First-principles data

compound; space group; case; method; volume [Å³ per atom]
ordered Sc0.875In0.125N; P2/m; -; PBE; 11.7
ordered Zr0.25Ti0.75O2; C222; under uniaxial strain of -1.5% in the [001] direction; GFN1-xTB (tight binding); 10.8
tantalum tungsten nitride Ta5W5N12; P321; -; PBEsol; 10.6
beryllium zinc sulfide BeZn3S4; P3m1; (11-20)-plane biaxial strain: +2%; PBEsol; 18.4
Nb-W-Co compound NbWCo4; F-43m; under uniaxial strain of -2.25% in the [110] direction; PBEsol; 11.8
SnBiSbS4; I-4m2; at 3 GPa; PBE; 24.6
Ga4Al2N3P3; P3m1; -1% biaxial strain in the (0001) plane; PBEsol; 14.9
Ga2SeTe2; R-3m; -; PBE+D3(BJ); 24.3